Within r2SCAN meta-GGA, the (101) surface of Mg2Pt (I4/mcm) is found to have a work function of 3.89 eV.